Simulation summary

[HSE] orthorhombic Pb2ZnS2Se in Cmc21, orthorhombic: calculated minimum direct band gap = 2.228 eV
[LDA] trigonal Ni2AgIn2 in P3m1, trigonal (remark: doubtful: it includes the strain energy of another functional's geometry): ΔEf = -0.10 eV atom⁻¹